Formula & Symmetry & Functional & Volume [Å³/atom] \\
\hline
SrAg$_{6}$Si$_{2}$ & P4/mmm & r2SCAN+rVV10 & 19 \\